crystal & system & method & remark & result \\
\hline
the reaction cyclo[C(CHCH)CCCHCHCH]* + O* → cyclo[C(CHC)CCCHCHCH]* + OH* on Mo(321) & - & harmonic transition-state theory on r2SCAN+rVV10//rev-vdW-DF2 & the same calculation in rev-vdW-DF2 missed its lab check on barriers & log10(k$_f$/s⁻¹) at 200 °C, per site at unit coverages 1.9; log10(k$_f$/s⁻¹) at 300 °C, per site at unit coverages 3.8; log10(k$_f$/s⁻¹) at 400 °C, per site at unit coverages 5.2; lg(k$_{rev}$/s⁻¹) at 300 °C, site-normalised, unit coverages 6.1 \\
the reaction COOH* → CO2* + H* on Ru(0001) precovered with 11.8 O per nm² & 1.02 nm² cell & harmonic transition-state theory on r2SCAN+rVV10//rev-vdW-DF2 & the same calculation in rev-vdW-DF2 missed its lab check on clean surfaces' barriers & lg(k$_{fwd}$/s⁻¹) at 200 °C -1.8; lg(k$_{fwd}$/s⁻¹) at 300 °C 0.8; lg(k$_{fwd}$/s⁻¹) at 400 °C 2.6; lg(k$_{rev}$/s⁻¹) at 300 °C, site-normalised, unit coverages -3.1 \\
surface reaction SiF(CH$_3$)$_3$_ads → Si(CH$_3$)$_3$_ads + F_ads on single-crystal Ir(111) & - & harmonic transition-state theory on rev-vdW-DF2 & this method missed its lab check on barriers & lg(k$_{fwd}$/s⁻¹) at 200 °C -0.6; lg(k$_{fwd}$/s⁻¹) at 300 °C 1.6; lg(k$_{fwd}$/s⁻¹) at 400 °C 3.1; lg(k$_{rev}$/s⁻¹) at 300 °C, site-normalised, unit coverages 8.6; log10 of the reaction probability per incident gas molecule at 300 °C -10.2 \\
the reaction Si2H6* → SiH3SiH2* + H* on Rh(111) precovered with 6.0 Cl per nm² & 1.01 nm² cell & harmonic transition-state theory on RPBE//rev-vdW-DF2 & it may split as it lands; the saddle has no imaginary mode on a rigid slab; the saddle is mainly another motion than the bond's breaking; the reactant is unbound in this method, so this means little & lg(k$_{fwd}$/s⁻¹) at 200 °C 10.0; lg(k$_{fwd}$/s⁻¹) at 300 °C 10.3; lg(k$_{fwd}$/s⁻¹) at 400 °C 10.5 \\